r2SCAN predicts that Ba2GaAgO4 (P4/mmm) has a G_Hill of 36.57 GPa, a Hill-averaged Young's modulus of 97.50 GPa, a stiffness matrix element C11 of 157.7 GPa, a stiffness matrix element C12 of 76.05 GPa and a stiffness matrix element C13 of 65.15 GPa.
MACE-MPA-0 (machine-learned potential) gives Co3Ir (Imm2) (-0.8% biaxial strain in the (001) plane) a strain energy of 2.250 meV/atom and a mean in-plane stress σ_∥ (positive = tensile) of -3.826 GPa.
PBEsol predicts that SnY4Mg3 (R-3m) has a calculated bandgap energy of 0.0 eV.
PET-OMat-S (machine-learned potential) gives epsilon-cobalt metal (P4132) (-4.5% biaxial strain in the (110) plane, other dimensions held) a strain energy of 51.08 meV/atom and a mean in-plane stress σ_∥ (positive = tensile) of -16.76 GPa.
HSE06+D3 gives hcp krypton (P63/mmc) (at 1.5 GPa) an incompressibility of 9 GPa. Experiment gives Kr (fcc, Fm-3m) at ambient pressure a bulk modulus of 3.5 GPa (0 K, adiabatic).
HISS+SOC predicts that RhIrTa6 (Pm-3) has an atomic volume of 17 Å3/atom.
HSEsol gives NiAg5In4 (C2/m) (+2.4% biaxial strain in the (001) plane) an atomic volume of 20 Å3/atom.
r2SCAN gives RuAg6Pd2 (Immm) (on the lattice of RuPd2Pt6) a calculated bandgap energy of 0.0 eV.
SevenNet-0 (machine-learned potential) predicts that OsY2LiO6 (P21/c) has a heat of formation of -2.5 eV per atom.
CAM-B3LYP predicts that WPbCu6Se8 (F-43m) has a calculated bandgap energy of 2.6 eV.
optB88-vdW gives RbGaBiH (P3m1) an incompressibility of 23 GPa.
HSE06 predicts that Ga2In2AsSb3 (R-3m) has an atomic volume of 25 Å3/atom.
RS-DDH predicts that BaRbTeF (P4/nmm) has a calculated bandgap energy of 3.1 eV.
HSE06 gives W5Ta2Nb (Pm) a calculated bandgap energy of 0.0 eV.
PBEsol predicts that MgZnSiAl2 (I4mm) has an atomic volume of 18 Å3/atom.
PBEsol predicts that IrYH6 (R-3m) has an average electron effective mass of 0.53 m₀.
HSE06 gives NiPbH6 (R-3m) (+2.4% biaxial strain in the (10-10) plane, other dimensions held) an avg. NN distance r_NN of 1.631 Å, a min. Ni–1NN distance of 1.491 Å and a longest Ni–X distance (X = first-shell neighbor) of 1.492 Å.
optB88-vdW gives Al3Co6Y2B (P-6m2) (-3% uniaxial strain along [0001]) a DOS within ~0.4 eV of E_F of 0.917 states/eV per atom and a highest spin moment of any atom of 0.000 μ_B.
HSE06+D3 predicts that Pt5S8Se2 (P-3m1) (at 2 GPa) has a unit cell dimension a of 3.568 Å, a cell length c of 24.07 Å, a density of 8.695 g/cm³, an avg. NN distance r_NN of 2.391 Å, a min. Pt–1NN distance of 2.373 Å and a longest Pt–X distance (X = first-shell neighbor) of 2.462 Å.
r2SCAN gives AgRbCsAs (P21/m) a calculated bandgap energy of 1.3 eV.
rVV10 gives rock-salt tantalum(IV) carbide (-3.6% biaxial strain in the (111) plane, other dimensions held) a DOS within ~0.2 eV of E_F of 0.296 states/eV per atom, a Fermi-surface average of v_F of 9.924 10⁵ m/s, a strain energy of 75.76 meV/atom and a mean in-plane stress σ_∥ (positive = tensile) of -31.64 GPa.
PET-OMAD-S (machine-learned potential) predicts that Mg2ZnBN3 (I4/mmm) has a heat of formation of -0.7 eV per atom.
HSE06+D3 gives carbonyl sulphide (COS) (R3m) a calculated lowest direct bandgap of 6.373 eV, a G_Hill of 2.58 GPa, a Hill-averaged Young's modulus of 6.59 GPa, a stiffness matrix element C11 of 7.60 GPa, a stiffness matrix element C12 of 3.48 GPa and a stiffness matrix element C13 of 0.84 GPa.
PBEsol predicts that Ga2Sb4N3P3 (P3m1) (on the lattice of Ga2Al4N3P3) has a DOS within ~0.4 eV of E_F of 0.293 states/eV per atom.